Simulation summary

HISS run on β-Si3N4, pair made of substitutional Ti on the Si site and substitutional C on the Si site (Ti_{Si}–C_{Si}), total magnetization (μB): 1 for q = -1, 0 for q = -2, metastable minimum for q = -1 (remark: the spin is unsure; this method missed its lab check) finished: transition level above valence band (-1/-2) = 4.78 eV, transition level below conduction band (-1/-2) = 1.85 eV